{"compound": "amorphous InGaZnO4 of low density (5.53 g/cm³)", "system": "Ga atom (bonded to 4 O; 4.00 Å from the defect) at an O vacancy (charge 0; the missing O was bonded to 1 In, 1 Ga and 2 Zn; nearest metals In at 1.9 Å, Zn at 2.0 Å, Zn at 2.2 Å, Ga at 2.3 Å and Zn at 3.6 Å)", "method": "r2SCAN", "remark": "such values missed their lab check; a learned potential made the glass", "quadrupole coupling C_Q of ⁷¹Ga [MHz]": 14.4, "field-gradient asymmetry η": 0.56}
{"compound": "In-Ga-Zn oxide (amorphous, 4:2:3 metal atomic ratio)", "system": "Ga atom (bonded to 5 O; 3.77 Å from the defect) at an O vacancy holding one H (charge +1; as H on metal; the missing O was bonded to 3 In; nearest metals In at 2.1 Å, In at 2.2 Å, In at 2.4 Å, In at 3.1 Å and In at 3.2 Å)", "method": "LAK on r2SCAN geometries", "remark": "such values missed their lab check; a learned potential made the glass", "quadrupole coupling C_Q of ⁷¹Ga [MHz]": -23.7}
{"compound": "amorphous In-Ga-Zn oxide (In:Ga:Zn = 5:1:3)", "system": "Ga atom (bonded to 4 O; 2.88 Å from the defect) at an O vacancy holding two H (charge +2; as one H on metal and a hydroxyl; the missing O was bonded to 2 In and 1 Zn; nearest metals In at 2.0 Å, In at 2.1 Å, Zn at 2.3 Å, In at 3.2 Å and Zn at 3.3 Å)", "method": "LAK on r2SCAN geometries", "remark": "such values missed their lab check; a learned potential made the glass", "quadrupole coupling C_Q of ⁷¹Ga [MHz]": 17.9}
{"compound": "In-Ga-Zn oxide (amorphous, 1:3:2 metal atomic ratio)", "system": "Ga atom (bonded to 4 O; 2.64 Å from the defect) at interstitial H (charge -1; as a hydroxyl; nearest metals Ga at 2.5 Å, Zn at 2.5 Å, Ga at 2.6 Å, In at 3.0 Å and Zn at 3.4 Å)", "method": "r2SCAN", "remark": "such values missed their lab check; a learned potential made the glass; metals trap two of the electrons, and in HSE06 such forms are almost never as stable as charge +1; the sign means little, as η is near 1", "quadrupole coupling C_Q of ⁷¹Ga [MHz]": -10.0, "field-gradient asymmetry η": 0.90}
{"compound": "amorphous Ga-Zn oxide (Ga:Zn = 2:1)", "system": "Ga atom (with a share of the trapped electrons; neighbours O at 1.88, 1.89 and 1.90 Å; nearest metal Ga at 2.42 Å; 3.06 Å from the defect) at an O vacancy holding one H (charge -1; as H on metal; the missing O was bonded to 3 Ga; nearest metals Ga at 1.8 Å, Ga at 2.4 Å, Ga at 2.5 Å, Ga at 2.6 Å and Zn at 3.0 Å)", "method": "LAK on r2SCAN geometries", "remark": "such values missed their lab check; a learned potential made the glass; metals trap two of the electrons, and in HSE06 such forms are almost never as stable as charge +1", "quadrupole coupling C_Q of ⁷¹Ga [MHz]": -13.1, "field-gradient asymmetry η": 0.45}
{"compound": "amorphous Ga-Zn oxide (Ga:Zn = 1:5)", "system": "Ga atom (bonded to 5 O; 3.84 Å from the defect) at interstitial H (charge -1; as a hydroxyl; nearest metals Zn at 2.2 Å, Ga at 2.3 Å, Zn at 2.5 Å, Zn at 2.6 Å and Zn at 2.7 Å)", "method": "LAK on r2SCAN geometries", "remark": "such values missed their lab check; a learned potential made the glass; metals trap two of the electrons, and in HSE06 such forms are almost never as stable as charge +1; includes a lasting rearrangement of the glass", "quadrupole coupling C_Q of ⁷¹Ga [MHz]": 5.7}
{"compound": "a-Ga2O3", "system": "Ga atom (bonded to 5 O; 3.43 Å from the defect) at interstitial H (charge +1; as a hydroxyl; nearest metals Ga at 2.4 Å, Ga at 2.6 Å, Ga at 2.6 Å, Ga at 3.1 Å and Ga at 3.4 Å)", "method": "LAK on r2SCAN geometries", "remark": "such values missed their lab check; a learned potential made the glass; includes a lasting rearrangement of the glass", "quadrupole coupling C_Q of ⁷¹Ga [MHz]": -13.6}
{"compound": "In-Ga-Zn oxide (amorphous, 4:1:1 metal atomic ratio)", "system": "Ga atom (with a share of the trapped electrons; neighbours O at 1.84, 1.89 and 1.97 Å; nearest metal In at 2.71 Å; 2.24 Å from the defect) at an O vacancy holding one H (charge -1; as H on metal; the missing O was bonded to 2 In and 2 Ga; nearest metals Ga at 1.8 Å, Ga at 2.2 Å, In at 2.3 Å, In at 2.3 Å and Ga at 3.4 Å)", "method": "HSE06 on r2SCAN geometries", "remark": "such values missed their lab check; a learned potential made the glass; the structure isn't a minimum in HSE06; it may ionize in a larger cell; metals trap two of the electrons, and in HSE06 such forms are almost never as stable as charge +1", "quadrupole coupling C_Q of ⁷¹Ga [MHz]": -28.2, "field-gradient asymmetry η": 0.60}
{"compound": "a-In-Ga-O (cation ratio In:Ga = 1:1)", "system": "Ga atom (bonded to 4 O; 3.66 Å from the defect) at an O vacancy holding two H (charge 0; as two H on metals; the missing O was bonded to 1 In and 2 Ga; nearest metals Ga at 1.9 Å, Ga at 2.0 Å, In at 2.2 Å, In at 3.2 Å and Ga at 3.2 Å)", "method": "r2SCAN", "remark": "such values missed their lab check; a learned potential made the glass", "quadrupole coupling C_Q of ⁷¹Ga [MHz]": -9.0, "field-gradient asymmetry η": 0.74}
{"compound": "In-Ga-Zn oxide (amorphous, 1:3:6 metal atomic ratio)", "system": "Ga atom (bonded to 5 O; to 4 O without the defect; 2.67 Å from the defect) at interstitial H (charge -1; as a hydroxyl; nearest metals Zn at 2.4 Å, Zn at 2.4 Å, Zn at 2.6 Å, Ga at 2.7 Å and Ga at 2.8 Å)", "method": "LAK on r2SCAN geometries", "remark": "such values missed their lab check; a learned potential made the glass; metals trap two of the electrons, and in HSE06 such forms are almost never as stable as charge +1; includes a lasting rearrangement of the glass", "quadrupole coupling C_Q of ⁷¹Ga [MHz]": -15.9}
{"compound": "In-Ga-Zn oxide (amorphous, 1:2:1 metal atomic ratio)", "system": "Ga atom (neighbours O at 1.84, 1.87, 2.02 and 2.08 Å; H at 1.60 Å; nearest metal Ga at 3.08 Å; 1.6 Å from the defect) at interstitial H (charge -1; as H on metal; nearest metals Ga at 1.6 Å, Ga at 2.4 Å, Ga at 2.7 Å, Ga at 2.8 Å and Zn at 3.4 Å)", "method": "LAK on r2SCAN geometries", "remark": "such values missed their lab check; a learned potential made the glass; usually not the lowest form at this charge; the sign means little, as η is near 1", "quadrupole coupling C_Q of ⁷¹Ga [MHz]": 20.0, "field-gradient asymmetry η": 0.94}
{"compound": "In-Ga-Zn oxide (amorphous, 2:2:1 metal atomic ratio)", "system": "Ga atom (bonded to 4 O at 1.80 to 1.92 Å), pristine, quenched model 3", "method": "r2SCAN", "remark": "such values missed their lab check; a learned potential made the glass", "quadrupole coupling C_Q of ⁷¹Ga [MHz]": 20.4, "field-gradient asymmetry η": 0.66}